Simulation summary

RPBE ΔSCF on r²SCAN+rVV10 geometries predicts that a Co atom (bonded to 7 C) of intact adsorbed CoCp(CO)2 on Mo(110)-(2×1) with 0.5 ML of O in threefold hollow sites (coverage = 0.89/nm2) (remark: its lab check passed, but had no case like this; its calibration, in a metal, may not carry over; less sure for a transition metal in a compound) has a Co 2p3/2 binding energy (referenced to the Fermi level, calibrated to one measured line) of 779.23 eV.
PBE0-D3(BJ) predicts that the gas-phase reaction Pt(CO)3(PF3) → Pt(CO)3 + PF3 has a Pt-P bond length to the leaving ligand in the reactant of 2.232 Å, a total Wiberg-Mayer bond index to the leaving ligand of 0.57, a relaxed bond force constant k_relaxed for the bond that dissociates of 180 N/m, a QTAIM charge of the leaving ligand in the reactant of 0.11 e and a ΔE_elec for dissociation into unrelaxed fragments of 166 kJ mol⁻¹.
r2SCAN gives CaPdSi (P21/c) (r2SCAN structure, axes b < a < c) a mean Fermi velocity vF of 4.50 ×10⁵ m/s.
r2SCAN predicts that a near-interface Si dangling-bond defect (three C neighbors) in the polar-face SiO2/4H-SiC stack after substitution of N for the undercoordinated atom (0.8 Å inside 4H-SiC from interface 1, SiO2/4H-SiC on the (0001) Si face) (remark: one site in one model; one charge is only metastable; the same calculation in HSE06 missed its lab check) has a (+2/+1) charge transition level above the VBM of 4H-SiC of -0.35 eV, a (0/-1) charge transition level above the VBM of 4H-SiC of 2.64 eV and a (-1/-2) charge transition level above the VBM of 4H-SiC of 2.95 eV.
r2SCAN gives an N dangling bond (backed by two Si and one Al) with Se in place of the N near the interface of Si3N4 on the polar faces of Al0.25Ga0.75N (1.1 Å into the amorphous Si3N4 from interface 1, the metal face, (0001), of Al0.25Ga0.75N against Si3N4) (remark: one site in one model; shallow levels aren't counted; a stable charge may be missing) a charge state with minimum formation energy at the Al0.25Ga0.75N VBM of 1 e and a stable charge state at the CBM of Al0.25Ga0.75N of 0.00 e.
r2SCAN gives substitutional F at the O site in amorphous SiO2 between two Pt(111) electrodes (at interface 1, 2.2 Å away from the last atomic plane of the electrode, bonded to 2×Pt and 1×Si, 9.9×10¹³ cm⁻²) (remark: one site in one model) a defect-induced gain in Bader electrons of the electrode of 0.43, a shortest bond length of the F atom, to Si of 1.58 Å and a fluorine Bader charge of -0.88 e.
ωB97M-V/SMD//B3LYP-D4 predicts that the Ge(OH)3-GeH3 + F⁻ reaction in water (Ge-Ge cleavage, Ge cluster model) (3 additional explicit H₂O, etchant at 1 mol L⁻¹, associative reaction path) (remark: this method missed its lab check; the change with temperature is unreliable; ωB97M-V's barriers for Ge and SiGe are far above those from measured etch rates) has a ΔG‡ at 80 °C (maximum rise in G from the reactants or any prior minimum) of 143.1 kJ mol⁻¹ and a base-10 logarithm of the per-bond Eyring rate in s⁻¹ at 80 °C and an etchant concentration of 1 mol L⁻¹ of -8.3.
rev-vdW-DF2 gives atomic I adsorbed on Ru/Si-terminated CsCl-type RuSi(110) precovered with 2.9 Me-amd per nm² (1.7 nm² cell, Me-amd: N,N'-dimethylacetamidinate) (remark: the layer rearranges into a higher form than its reference, and a lower one may exist) a Bader net charge Q_ads of -0.37 e, a ΔΦ (after minus before adsorption) of 0.08 eV and a maximum harmonic vibrational wavenumber of the adsorbate of 93 cm⁻¹.
LAK ΔSCF on r²SCAN geometries predicts that the O atom (of those within 4 Å) whose 1s level changes most at an O vacancy (charge 0) in amorphous form of InGaZnO4 (remark: not checked against measurements; a learned potential made the glass; some sites may ionize in a larger cell; some sites include a lasting rearrangement of the glass) has an average O 1s binding energy shift of the 5 O atoms coordinated by 1 In, 1 Ga and 2 Zn, with respect to the O average in the defect-free film of 0.20 eV and an O 1s XPS binding energy shift from the oxygen average of the defect-free film, mean of the 4 sites coordinated to 1 In and 3 Zn of -0.32 eV.
HSE06 on r²SCAN geometries predicts that an O atom (bonded to 2 In, 1 Ga and 1 Zn; to 1 In, 1 Ga and 1 Zn without the defect; 2.54 Å from the defect) at an O vacancy holding one H (charge -1; as H on metal; the missing O was bonded to 1 In, 1 Ga and 1 Zn; nearest metals In at 2.2 Å, In at 2.6 Å, Ga at 3.3 Å, Zn at 3.6 Å and Ga at 3.8 Å) in amorphous In-Ga-Zn-O (In:Ga:Zn = 2:1:1) (remark: such values missed their lab check; a learned potential made the glass; it may ionize in a larger cell; metals trap two of the electrons, and in HSE06 such forms are almost never as stable as charge +1; includes a lasting rearrangement of the glass) has a ¹⁷O QCC (C_Q) of -3.52 MHz.
transition-state theory with Eckart tunneling on PBE0-D3(BJ)//ωB97X-D3(BJ) predicts that the gas-phase ligand exchange BF3 + BCl3 → BClF2 + BCl2F (remark: not checked against measurements) has a log₁₀[k∞(100 °C)/(cm³ molec⁻¹ s⁻¹)] of -23.1, a log₁₀[k∞(200 °C)/(cm³ molec⁻¹ s⁻¹)] of -21.3, a log₁₀[k∞(300 °C)/(cm³ molec⁻¹ s⁻¹)] of -20.0 and a log₁₀[k∞(400 °C)/(cm³ molec⁻¹ s⁻¹)] of -19.1.
binary-encounter-Bethe (BEB) theory on Hartree-Fock orbitals with an ωB97M-V threshold predicts that gaseous InH3(OMe2) (name: (dimethyl ether)trihydridoindium) (remark: not checked against measurements) has a peak electron-impact TICS of 12.4 Å² and an E(σ_max) for electron-impact ionization of 77 eV.
r²SCAN+rVV10 gives pentakis(dimethylamido)tantalum adsorbed on a full inhibitor layer of acetic acid (bound by AcOH → C2H3O2* + ½ H2; 7.6 per nm²), less one molecule per cell, on clean Ru(0001) (1.57 nm² of surface per supercell) a minimum distance between hydrogen atoms of the molecule and hydrogen atoms of the inhibitors of 2.27 Å, a vertical distance of the precursor's Ta above the undisturbed layer's highest heavy atom of 4.4 Å and a total Bader charge of the adsorbed molecule of 0.01 e.
LDA on r²SCAN+rVV10 geometries gives a N vacancy at the 180° domain wall on (21-30) in wurtzite AlN (IDB* domain wall, kink-to-kink distance 2½ cells, step carried by the kinks already present, charge state q = +3, planar defect density of 1 per 123 Å² of wall) (remark: not checked against measurements; uncorrected for its images' field, which can attract the wall) an activation energy for the domain wall to step through the defect (easier direction) of 0.238 eV, an energy barrier for the domain wall to step through the defect in the harder direction of 0.239 eV, a highest overall energy barrier for domain-wall motion past the defect in the easier direction of 1.965 eV and an overall energy barrier for the domain wall to pass the defect, harder direction of 2.304 eV.
rev-vdW-DF2 gives the splitting of adsorbed CH3N into adsorbed CH3 and one nitrogen adatom on the silicon-terminated (10-11) plane of hexagonal MoSi2 (remark: not checked against measurements) a reaction energy at infinite separation of the adsorbed species of 0.17 eV.
HSE06 gives a Ga DB backed by three N atoms near the interface of SiO2 with the polar faces of GaN (SiO2/GaN interface 1, gallium-polar (0001) orientation of the GaN, 0.6 Å into the GaN) (remark: one site in one model) a net spin moment of the cell at charge -1 of 0.00 μB, a d_min of the Ga atom (bond to N, q = -1) of 2.124 Å and an IAO partial charge on Ga (charge state -1) of 0.32 e.